Simulation summary

Within PBEsol ΔSCF on r2SCAN+rVV10 geometries, a surface Hf atom (bonded to 6 O, and to Cl of the adsorbate; 2.0 Å below the adsorbate-free surface's top heavy atom; one of 3 alike) beside the adsorbed product of the step O-H* + MoOCl4 → O-MoOCl3* + HCl on hydroxylated monoclinic HfO$_2$($\bar{1}$11) surface (2.3 terminal OH/nm², 2.3 bridging OH/nm²) (coverage 0.76 per nm²) (remark: its lab check passed, but had no case like this; its calibration, in a metal, may not carry over; the product may have lower forms; less sure for a transition metal in a compound) is found to have a BE(Hf 4f7/2) relative to E$_{vac}$ of the surface prior to adsorption (single-line experimental calibration) of 21.17 eV.